Simulation summary

| Formula | Symmetry | Theory | ΔEf [eV per atom] |
|---|---|---|---|
| Li4MnTiW2O12 | No. 1 | r²SCAN+U | -2.40 |
| PbScPuO6 | No. 163 | r²SCAN+U | -2.50 |
| SrAg3Bi2 | No. 12 | r²SCAN+rVV10 | -0.29 |
| Rb4Y3PaS8 | R-3m | r²SCAN+rVV10 | -2.05 |
| ThSc4Mg3 | P4/mmm | r²SCAN | -0.03 |
| Ba2MnHfSe5 | No. 36 | r²SCAN+rVV10 | -1.80 |
| La2YPd2AgIn3 | No. 38 | r²SCAN | -0.76 |
| Ga(NO2)(NO3)4 | No. 5 | r²SCAN+rVV10 | -0.46 |